Computed values

| formula | case | functional | remark | s-projected atomic spin population (PAW sphere) [electrons] | α minus β p-electron population in the atom's PAW sphere [electrons] | d-orbital spin population in the atom's PAW sphere [electrons] |
|---|---|---|---|---|---|---|
| amorphous InGaZnO4 | Zn atom (neighbours O at 1.96, 1.97, 2.01 and 2.17 Å; nearest metal Ga at 2.99 Å; 2.08 Å from the defect) at an O vacancy (charge +1; the missing O was bonded to 1 In, 1 Ga and 2 Zn; nearest metals Ga at 1.8 Å, Zn at 2.1 Å, Zn at 2.1 Å, In at 2.7 Å and In at 3.2 Å) | LAK on r2SCAN geometries | a learned potential made the glass; this form is never the stable one in HSE06 | 0.015 | 0.015 | 0.011 |